At the r²SCAN on r²SCAN+rVV10 geometries level, a C atom (in CH3; bonded to 3 H, and to 3 Ru of the surface) of reacted Hf(MeCp)2Me(OMe) (split into C13H17HfO (on Ru) and CH3 (on Ru)) on bare Ru(0001) (coverage 0.63 per nm²) (remark: other products may be lower) shows an initial-state Bader charge of C (no core hole) of -0.49 e, a Bader charge of C with the core hole (hole charge included) of -1.20 e and a Bader electrons gained by the adsorbate upon core-hole creation (overestimates the charge transfer) of 0.74.

According to ωB97M-V/SMD//B3LYP-D4 with no outer waters, [PbCl4(H2O)]2- in aqueous media (roughly square pyramidal, singlet) has a smallest Wiberg bond order among the Pb–Cl bonds of 0.27, a maximum Pb–Cl Wiberg bond index of 0.47 and a Pb–O(H2O) WBI of 0.21.

At the ωB97M-V//ωB97X-D3(BJ) level, gaseous NbH3 (name: niobium trihydride) (remark: the singlet is spin-contaminated, so the true gap is probably about twice this; a structure keeps a stray imaginary mode) shows an electronic energy of the singlet state with respect to the triplet state of 0.30 eV.

At the transition-state theory on r²SCAN+rVV10 level, the reaction C5HF6O2* + H2O → Hhfac + OH* at a full inhibitor layer of hexafluoroacetylacetone (enol) (bound by Hhfac + NH2* → C5HO2F6* + NH3; 1.7 per nm²) on a-Si3N4 with 4.3 NH2/nm² and 4.3 NH/nm² (lateral cell area 1.16 nm², under 10 Pa of gas) (remark: this method missed its lab check on layers' densities and losses; its edge-sharing tetrahedra may be unusually reactive; one patch of a glass that a learned potential made; the slab has a lower form) shows a log10 of the desorption rate constant of the gaseous product in s⁻¹ at 250 °C of 9.7 and a decadic logarithm of the reaction probability per incident molecule at 250 °C of -12.8.

According to harmonic transition-state theory on RPBE//rev-vdW-DF2, the fragmentation of surface-bound CH3NH into surface-bound CH3 and NH on the (001) face of beta-Mo2N terminated by molybdenum and nitrogen has a decadic logarithm of the forward rate coefficient in s⁻¹ at 200 °C of -3.2, a decadic logarithm of the forward rate coefficient in s⁻¹ at 300 °C of -0.4, a decadic logarithm of the forward rate coefficient in s⁻¹ at 400 °C of 1.7 and a 300 °C reverse rate constant per site at unit coverages, log10(k/s⁻¹) of -4.4.

According to LAK on r²SCAN geometries, a Zn atom (bonded to 4 O; 3.14 Å from the defect) at an O vacancy holding one H (charge +1; as H on metal; the missing O was bonded to 2 In and 2 Zn; nearest metals In at 2.0 Å, Zn at 2.2 Å, Zn at 2.2 Å, In at 2.6 Å and Zn at 3.2 Å) in glassy InGaZnO4 (remark: such values missed their lab check; a learned potential made the glass) has a ⁶⁷Zn quadrupole coupling constant (C_Q) of 24.0 MHz.

At the r2SCAN meta-GGA level, CsCl-type RuAl(110) on both sides of 11 atomic planes of Ta-terminated rock-salt TaN(111) (written from the bottom layer up, lattice-matched with 8:12:8 surface cells, strains up to 3%, close-packed rows misoriented by 7° at the lower interface and 7° at the upper) (remark: an idealized interface; a layer is distorted or partly rebuilt) shows a net Bader charge of the lower RuAl layer normalised by area of -3.8 e/nm², an areal Bader charge density of the TaN of 7.7 e/nm² and a net Bader charge per unit area of the upper RuAl of -3.9 e/nm².

At the HSE06 on r²SCAN geometries level, an O atom (bonded to 4 In at 2.05 to 2.46 Å) in amorphous In-Ga-Zn-O (In:Ga:Zn = 4:1:1) (quenched sample no. 2, free of defects) (remark: such values missed their lab check; a learned potential made the glass) shows a ¹⁷O QCC (C_Q) of -2.83 MHz.